Computed values

At the r2SCAN+rVV10 level, HgNbI₆ in C2/m shows a ⟨V_Bader⟩(Hg) of 24.5 Å3, a ⟨V_Bader⟩(Nb) of 14.9 Å3 and a ⟨V_Bader⟩(I) of 44.4 Å3.